First-principles data

compound & space group & system & method & electronic DOS in a window of about ±0.4 eV centered on the Fermi energy [states/eV per atom] \\
\hline
dihafnium sulfide & P6$_3$/mmc & - & LDA & 0.504 \\
InSc$_6$S$_4$ & P2$_1$/m & neutral Sc self-interstitial, periodic cell with 44 atoms & HISS & 0.421 \\